{"formula": "the reactant complex of the gas-phase ligand exchange AlH(CH3)Cl + AlH3 → AlH2Cl + AlH2(CH3)", "case": "singlet", "xc": "ωB97X-D3(BJ)", "r(Al–C) of the scissile bond [Å]": 1.93, "MBO(Al–C) for the bond broken during the reaction": 1.14, "r(Al–H) of the scissile bond [Å]": 1.73, "MBO(Al–H) for the bond broken during the reaction": 0.47, "distance between the Al and H atoms that become bonded in the reaction [Å]": 1.73, "Mayer bond order of the Al–H bond formed in the reaction": 0.46}